First-principles data

When InSn2NbO6 [P4/mmm] is calculated with DFT-PBE, the mean electron effective mass is 0.43 electron masses.